DFT results

| Compound | Space group | System | Functional | Remark | Result |
|---|---|---|---|---|---|
| single water molecule incorporated molecularly or as two hydroxyl groups in melt-quenched amorphous InGaZnO4 (270 K/ps) | - | at a site beside a void where it rests at charge 0 as two hydroxyls, with O bonded to Ga at 1.85 Å, In at 2.09 Å, and O bonded to Zn at 1.96 Å, Zn at 2.01 Å, Zn at 2.15 Å | DD-PBE0 | a learned potential made the glass; not checked against measurements, and a related check on crystals missed; one site in one model | energy as two hydroxyls less that as the whole molecule -1.36 eV |
| tetragonal Mo5Si3 | I4/mcm | migration of a lattice Si atom into a neighboring V_Si site, hop by (0, 0, -0.5) in crystal coordinates, 2.45 Å long, between symmetry-related Si sites (4a) | RPBE | not checked against measurements | energy barrier 0.84 eV |
| a-SiC:H with 42 at.% H (modeled as Si40C44H60) | - | reaction Si-Si + HF → Si-F + H-Si of one molecule with one Si-Si bond, at one 2.21 Å bond picked as typical, with the attacked Si bonded to 1 H, 2 C and 1 Si, and the leaving Si to 3 C and 1 Si at angles of 88°, 100° and 115° to the bond, before the molecule comes | r2SCAN+rVV10 | the glass is a bond-switching model | Bader charge of the attacked Si 1.71 e; Bader charge of the leaving Si 2.24 e |
| Al(CH3CH(CH2)CH3)(Me-amd) adsorbed on Al/Ni-terminated NiAl(110) | - | Me-amd: N,N'-dimethylacetamidinate | r2SCAN+rVV10//rev-vdW-DF2 | the same calculation in rev-vdW-DF2 missed its lab check | formation energy (against Al(s), CH4(g), NH3(g) and H2(g)) 4.92 eV |
| Σ17 (410)[001] symmetric tilt grain boundary in rock-salt TiC | - | - | PBEsol + Landauer transport | the same calculation in r2SCAN missed its lab check on pure metals' clean boundaries | specific resistance 14.0 fΩ m²; mean electron reflection probability 81.2 %; Landauer conductance per area 0.05819 ×10¹⁵ S/m² |
| the gas-phase dissociative electron attachment e⁻ + i-C3F7OCH3 → CH3OCFCF3⁻ + CF3 | - | parent molecule: heptafluoroisopropyl methyl ether | r2SCAN-D4//ωB97X-D3(BJ) | not checked against measurements | thermochemical threshold energy at 0 K 2.16 eV |
| In-Ga-Zn oxide (amorphous, 1:3:2 metal atomic ratio) | - | 13 O atoms (those within 4 Å of the defect) at an O vacancy holding one H (charge +1; as H on metal; the missing O was bonded to 1 In, 1 Ga and 1 Zn; nearest metals Zn at 1.7 Å, Ga at 2.0 Å, In at 2.6 Å, Ga at 3.1 Å and Ga at 3.2 Å) | r2SCAN | not checked against measurements; a learned potential made the glass; without the cell's charged background, about 0.2 eV higher per unit of positive charge | mean initial-state O 1s binding-energy shift (relative to the same atoms without the defect) 0.17 eV |
| F in place of one N atom in the top plane of the TiN(100) surface | - | F relaxes off the site | rev-vdW-DF2 | this method missed its lab check on pure metals | substitution energy (F taken from gaseous HF minus ½ H2, N returned to gaseous NH3 minus 3/2 H2) 0.38 eV; segregation energy (from the like site 4.3 Å deep, negative if this site is favored) -1.36 eV |
| gaseous NiF(dmap) | - | name: (1-dimethylamino-2-propoxo)fluoronickel | ωB97M-V//ωB97X-D3(BJ) | not checked against measurements | adiabatic ionization energy 8.46 eV; adiabatic electron affinity 0.81 eV; anion vertical detachment energy 1.12 eV |
| free-standing (001) slab of polar orthorhombic (Pca21) Hf0.5Zr0.5O2 with 4 cation layers | - | polarization along c, alternating Hf and Zr planes, 1 F⁻ adsorbed on the positive surface and as many O replaced by F on the negative surface per 26 Å² cell | HSE06 on r2SCAN+rVV10 geometries | not checked against measurements; the k-mesh can miss a band edge | ionisation energy (polarization's positive face) 7.12 eV; ionisation energy (polarization's negative face) 8.14 eV; electron affinity (polarization's positive face) 2.27 eV; electron affinity (polarization's negative face) 3.29 eV; calculated band gap (counting any surface states) 4.85 eV |
| Ge on Se's site in free-standing monolayer 2H-WSe2 | - | - | rev-vdW-DF2 | a lower bound, as the guest's own compounds aren't counted; not checked against measurements | formation energy when neutral (W-rich, with Ge from diamond-structure Ge) 2.30 eV; formation energy when neutral (Se-rich, with Ge from diamond-structure Ge) 3.04 eV |
| amorphous SiOCN (hydrogen content 11 at.%, cell composition Si40O40N18C10H14) | - | one H2 molecule, at the minimum-energy site of one simulation cell, centre 2.45 Å from the closest atom of the guest-free glass, closest contact H···H = 2.42 Å | r2SCAN+rVV10 | not checked against measurements; the glass is a bond-switching model | solution energy (from the free gas, negative if bound) -0.13 eV; zero-point correction to the solution energy 0.05 eV |
| Ti(C2H4)Br3(ads) → TiBr3(ads) + C2H4(ads) on Al3Ti(110) with Al termination | - | - | harmonic transition-state theory on rev-vdW-DF2 | this method missed its lab check on barriers | log10 of the forward rate constant in s⁻¹ (200 °C) 7.7; log10 of the forward rate constant in s⁻¹ (300 °C) 8.7; log10 of the forward rate constant in s⁻¹ (400 °C) 9.4 |
| clean RuO2(110) | - | reaction aniline → C6H6N* + H* (by C-H scission), cell footprint 1.18 nm² | rev-vdW-DF2//r2SCAN+rVV10 | r2SCAN+rVV10 missed its lab check on barriers; its electronic state is in doubt; r2SCAN+rVV10's magnetism here may be an artefact | activation barrier (from the adsorbed state) 0.61 eV; transition-state energy (relative to the separated reactants) -1.70 eV |
| SnCl3(NC4H8)(g) dissociating to SnCl3(g) and NC4H8(g) | - | ligand: pyrrolidino | ωB97M-V//ωB97X-D3(BJ) | not checked against measurements | bond dissociation energy at 0 K 2.46 eV |
| chlorine-passivated Si(100)-2×1 surface with one chlorine atom on each dimer atom | - | etch step (*Si)2(*SiCl)SiCl + HCl(g) → (*Si)(*SiCl)SiCl2 + *SiH (HCl breaking the Si-Si back bond; biaxially strained by -2%), computational cell spanning 1.14 nm² in the surface plane | HSE06-D3(BJ)//r2SCAN+rVV10 | r2SCAN+rVV10 missed its lab check on barriers; a higher saddle may lie on the way; a lower path may exist | activation barrier (from the adsorbed state) 1.89 eV; transition-state energy (relative to the separated reactants) 1.73 eV; reverse barrier 1.38 eV; overall barrier (largest rise from any state to a later one) 1.89 eV |
| SiO2(101) surface (α-cristobalite) bearing 4.9 OH/nm² as single silanols | - | reaction O-H* + SiMe3(NMe2) → O-SiMe2(NMe2)* + CH4 (first ligand exchange), cell cross-section 1.63 nm² parallel to the surface | ωB97M-V//r2SCAN+rVV10 | not checked against measurements | adsorption energy before reaction (negative if bound) -0.93 eV; reaction energy (from the separated reactants to the separated products) -1.86 eV; reaction energy (from the separated reactants to the separated products, at the best site found) -2.00 eV; reaction energy (from the separated reactants to the adsorbed products, before desorption) -1.99 eV; desorption energy of the gaseous product 0.13 eV |
| wurtzite ZnO | P63mc | Er on Zn's site, charge +1, no free-carrier scattering, 1e20 defects/cm³ | r2SCAN + T-matrix and Boltzmann transport | this method missed its lab check on dopants that give free carriers; the defect's scattering is probably a little low; the longest shear waves are probably too slow | mean phonon-defect scattering rate (0.5 THz) 0.80 ns⁻¹; mean phonon-defect scattering rate (1 THz) 24 ns⁻¹ |
| bare molybdenum(110) | - | reaction MoOF4 → MoOF3* + F* at a full inhibitor layer of bis(dimethylamino)dimethylsilane (bound by SiMe2(NMe2)2 → SiC6H17N2* + ½ H2; 2.0 per nm²), in-plane cell area 1.54 nm², pressure of the gas 10 Pa | transition-state theory on rev-vdW-DF2//r2SCAN+rVV10 | not checked against measurements; its electronic state is in doubt; the inhibitors move aside, over an unknown barrier; the product can fall back, so it assumes a further step that takes 1 s; with estimated vibrations | log10 of the net rate per site in s⁻¹, ignoring competing reactions (250 °C) 1.7; log10 of the net rate per site in s⁻¹, ignoring competing reactions (400 °C) 1.4; log10 of the net rate per site in s⁻¹, ignoring competing reactions (550 °C) 1.1 |
| solid C12H27B (SMILES CC(C)(C)B(C(C)(C)C)C(C)(C)C) | - | molecular crystal, space group P63 | rev-vdW-DF2 | this method missed its lab check on differences between like compounds; melting and decomposition are ignored; this functional's sublimation energies depend on the pseudopotentials | log10 of the vapor pressure in Pa (0 °C) 0.1; log10 of the vapor pressure in Pa (25 °C) 1.3; log10 of the vapor pressure in Pa (50 °C) 2.3; log10 of the vapor pressure in Pa (100 °C) 4.0; sublimation temperature at a vapor pressure of 1 Torr 317 K |
| monoclinic β polymorph of Ga2O3 (C2/m) with Ga-site Mo doping (site fraction 8.33%, dopant density 3.2×10²¹/cm³) | - | r2SCAN cell dimensions of the dopant-free crystal, periodic neutral dopants on 6-coordinate sites with O ligands, spin-orbit effects excluded | TASK on r2SCAN geometries | not checked against measurements; other states lie between the host-like edges | calculated change in the band gap on doping (between the host-like band edges) 0.315 eV |
| vapor-phase conversion of HfF4 and Al(CH3)3 into Hf(CH3)F3 and Al(CH3)2F by exchange of ligands | - | - | r2SCAN-D4//ωB97X-D3(BJ) | not checked against measurements | reaction enthalpy at 298 K 13.5 kJ/mol |
| threefold-coordinated As with a dangling bond, bonded to one As, one Ga and one In, near the interface of Al2O3 on the As-terminated In0.5Ga0.5As(001) surface | - | 1.4 Å into the In0.5Ga0.5As from interface 2, the lower As-terminated (001) face of In0.5Ga0.5As against Al2O3, total charge +1, reaction: As-H + H in a bond of the channel → bare As + H2 | HISS | one path at one site in one model; the bonds that change differ from those named; an end point may not be fully relaxed; more than one step, with one saddle converged; the path dips below its end; the products have a lower arrangement; not checked against measurements | reverse barrier 1.20 eV |
| hexagonal Os | P63/mmc | W replacing Os at the I2 fault, (0001) plane, | RPBE on r2SCAN geometries | not checked against measurements; the reference site may not be converged | segregation energy (on the site nearest the fault plane, negative if bound) -0.056 eV |
| the gas-phase ion-pair formation e⁻ + ZnHI → ZnI⁺ + H⁻ + e⁻ | - | - | CCSD(T)//ωB97X-D3(BJ) | not checked against measurements | thermochemical threshold energy at 0 K 10.80 eV |
| pair of neutral Si and Ta atoms in vacuum | - | minimum-energy electronic state among those found | scalar-relativistic r2SCAN | - | highest occupied orbital energy (0.6 Å apart) -4.05 eV; highest occupied orbital energy (0.7 Å apart) -4.10 eV; highest occupied orbital energy (0.8 Å apart) -4.39 eV; highest occupied orbital energy (0.9 Å apart) -4.29 eV; highest occupied orbital energy (1 Å apart) -4.23 eV; highest occupied orbital energy (1.1 Å apart) -4.35 eV |
| free-standing GaS monolayer with an Al adatom | - | - | rev-vdW-DF2 | - | most stable charge with Fermi level in mid gap 1 e |
| a-HfO2 with a surface OH coverage of 6.7 per nm² | - | inhibitor layer of butanethiol (bound by BuSH + OH* → C4H9S* + H2O), cell footprint 1.19 nm² | r2SCAN+rVV10 | this method missed its lab check on layers' densities and losses; one patch of a glass that a learned potential made | saturation coverage (until sites run out or further molecules gain over 0.6 eV less than the first) 3.3 molecules per nm² |
| polar orthorhombic ZrO2 with Sn substituting for 25% of the cations | - | cell relaxed to zero stress, single Zr24Sn8O64 SQS, all units switched together through Pbcm, oxygen penetrating the cation planes | r2SCAN+rVV10 | - | volume per cation site (at the transition state) 32.96 Å³; calculated band gap (at the transition state) 3.65 eV |
| 4H-SiC | - | native carbon interstitial complexed with oxygen at an interstitial site (C_i–O_i), 4H polytype, charge +2, on the C site with 4 Si at 1.88 to 1.90 Å, atom: Si with 1 O at 1.67 Å and 3 C at 1.83 to 1.87 Å, 1.7 Å from the defect | r2SCAN ΔSCF | such values missed their lab check; the frozen core may make Si's shifts 10 to 20% too large | core-level Si 2p binding-energy shift (relative to the same site in the perfect crystal) 1.45 eV; core-level Si 2p binding-energy shift (relative to the mean over Si's sites in the perfect crystal) 1.47 eV; initial-state part of the Si 2p shift (relative to the same site in the perfect crystal) 1.28 eV; final-state (screening) part of the Si 2p shift (relative to the same site in the perfect crystal) 0.17 eV |
| oxygen vacancy near the a-SiO2/a-InGaZnO4 interface | - | 2.2 Å into the amorphous InGaZnO4 from interface 2, total charge +1, reaction: H in the O vacancy → the vacancy + H on a nearby anion | HISS + transition-state theory with a kT/h prefactor | one path at one site in one model; the products have a lower arrangement; not checked against measurements | log10 of the zero-point-corrected reverse rate per second (at 125 °C) -0.7; log10 of the zero-point-corrected reverse rate per second (at 400 °C) 5.1 |
| bare tungsten(110) | - | bis(cyclopentadienyl)dihydridomolybdenum adsorbed on a full inhibitor layer of acetic acid (bound by AcOH → C2H3O2* + ½ H2; 7.4 per nm²), less one molecule per cell,, in-plane cell area 1.48 nm², pressure of the gas 10 Pa | transition-state theory on rev-vdW-DF2//r2SCAN+rVV10 | not checked against measurements; with estimated vibrations | log10 of the equilibrium fractional coverage by the intact molecule, ignoring reactions (250 °C) -10.4 |